With BEEF-vdW, we obtain for a neutral Se vacancy defect in rock-salt lead monoselenide (in the lead-rich limit, using a cell of 32 atoms) (remark: doubtful: it includes the strain energy of another functional's geometry) a defect formation energy of 1.15 eV. Calculations on neutral Cu in an interstitial position in NiMoF₆ [R-3, #148] (pure-element reservoirs, 32-atom supercell) with DFT-r2SCAN yield a defect formation energy of 1.84 eV. With DFT-HSE06, we obtain for a neutral Ti vacancy defect (site 2 of 2) in Ti₃NbGe₈ [C222, #21] (pure-element reservoirs, 24-atom supercell) (remark: doubtful: it includes the strain energy of another functional's geometry) a defect formation energy of 3.41 eV. Calculations on a neutral Cd vacancy defect (site 3 of 4) in ordered Cd₀.₈Zn₀.₂S₀.₈Se₀.₂ [Cm, #8] (pure-element reservoirs, 30-atom supercell) with DFT-r2SCAN (remark: doubtful) yield a defect formation energy of 4.41 eV. With DFT-r2SCAN, we obtain for a neutral Hg vacancy defect (next to 4 Se) in ordered Hg₀.₂₅Zn₀.₇₅S₀.₅Se₀.₅ [P3m1, #156] (pure-element reservoirs, 48-atom supercell) a defect formation energy of 1.49 eV. Calculations on a neutral Ca-on-La antisite defect in CaLaY₂Ru [P4/mmm, #123] (pure-element reservoirs, 30-atom supercell) with DFT-PBEsol yield a defect formation energy of 0.03 eV. With DFT-HSE06, we obtain for a neutral S vacancy defect (site 2 of 3) in ordered PbS₀.₅Se₀.₅ [Pm, #6] (pure-element reservoirs, 24-atom supercell) (remark: doubtful: it includes the strain energy of another functional's geometry) a defect formation energy of 2.37 eV. Calculations on a neutral Ca vacancy defect (site 2 of 2) in ordered CaSn₀.₇₅Ge₀.₂₅N₂ [R-3m, #166] (pure-element reservoirs, 32-atom supercell) with DFT-r2SCAN yield a defect formation energy of 6.31 eV. With rev-vdW-DF2, we obtain for a neutral As vacancy defect (site 1 of 5) in Ga₄Al₂As₅Sb [P1, #1] (pure-element reservoirs, 24-atom supercell) (remark: doubtful: it includes the strain energy of another functional's geometry) a defect formation energy of 2.35 eV. Calculations on a neutral Ag vacancy defect in Ag₂PdO₂ [C2/m, #12] (pure-element reservoirs, 35-atom supercell) with DFT-PBEsol yield a defect formation energy of 0.70 eV. With DFT-r2SCAN, we obtain for a neutral S vacancy defect (3-fold site) in In₅S₈ [I-4m2, #119] (in the sulfur-rich limit, using a cell of 26 atoms) a defect formation energy of -1.05 eV. Calculations on the neutral F self-interstitial in matlockite-type BaFI [P4/nmm, #129] (pure-element reservoirs, 24-atom supercell) with vdW-DF2 (remark: doubtful: it includes the strain energy of another functional's geometry) yield a defect formation energy of -1.48 eV. With vdW-DF3-opt1, we obtain for a neutral Te-on-Hg antisite defect (site 2 of 3) in Cd₄Hg₃Te₇ [Imm2, #44] (pure-element reservoirs, 28-atom supercell) (remark: doubtful: it includes the strain energy of another functional's geometry) a defect formation energy of 1.39 eV. With MS-PBEl, we obtain for a neutral Ge vacancy in ScZn2Ge [P4/mmm] (32-atom cell, from the pure elements) (remark: doubtful: it includes the strain energy of another functional's geometry) a defect formation energy of 1.91 eV. Calculations on a neutral Au vacancy defect (next to 6 Ba and 1 Pd) in Ba₆PdAu₂Ag [R3, #146] (pure-element reservoirs, 30-atom supercell) with DFT-HSE06 (remark: doubtful: it includes the strain energy of another functional's geometry) yield a defect formation energy of 1.27 eV. Calculations on neutral O in an interstitial position in Cd₆Se₅Te [Pmm2, #25] (pure-element reservoirs, 24-atom supercell) with LAK (remark: doubtful: it includes the strain energy of another functional's geometry) yield a defect formation energy of -0.09 eV. Calculations on a neutral Ni vacancy defect (6-fold site) in AuNi₅Te₈ [I-4m2, #119] (pure-element reservoirs, 28-atom supercell) with DFT-r2SCAN yield a defect formation energy of 1.35 eV. Calculations on a neutral Al vacancy defect in Hf₅AlSn₂ [C2/c, #15] (pure-element reservoirs, 32-atom supercell) with PET-OMAD-S (machine-learned potential) yield a defect formation energy of 2.96 eV. Calculations on a neutral As-on-Ga antisite defect in ordered In₀.₆₂₅Ga₀.₃₇₅As [P3m1, #156] (pure-element reservoirs, 32-atom supercell) with vdW-DF2 (remark: doubtful: it includes the strain energy of another functional's geometry) yield a defect formation energy of 1.77 eV. With PET-OMat-S (machine-learned potential), we obtain for a neutral Al vacancy (14-fold site) in Fe2PtAl3 [P4/mmm] (24-atom cell, from the pure elements) a defect formation energy of 3.59 eV. Calculations on a neutral In vacancy defect in InSnI₃ [R-3, #148] (pure-element reservoirs, 30-atom supercell) with DFT-HSE06 (remark: doubtful: it includes the strain energy of another functional's geometry) yield a defect formation energy of 0.95 eV. Calculations on a neutral Te vacancy defect in a sheet of ordered SnS₁.₅Te₀.₅ (pure-element reservoirs, 36-atom supercell) with DFT-PBEsol yield a defect formation energy of 0.98 eV. Calculations on neutral H in an interstitial position in Fe₁₅Pd [Pm-3m, #221] (in the iron-rich limit, using a cell of 32 atoms) with DFT-r2SCAN yield a defect formation energy of 0.11 eV. Calculations on the neutral Sb self-interstitial in Ge₂BiSb₃Te₈ [Cm, #8] (pure-element reservoirs, 42-atom supercell) with PET-OMAD-S (machine-learned potential) (remark: doubtful: it includes the strain energy of another functional's geometry) yield a defect formation energy of 1.04 eV.